- trigonal Zn₂SeTe (#156): AM05 mean atomic volume 25.3 Å^3/atom
- tetragonal Ti₂AlCu (#123): EAM (force field) mean atomic volume 16.0 Å^3/atom
- orthorhombic Tl₂ClI (#38): DFT-LDA mean atomic volume 31.6 Å^3/atom
- Zr3SiO8 (P-43m): r2SCAN meta-GGA mean atomic volume 10.6 Å^3/atom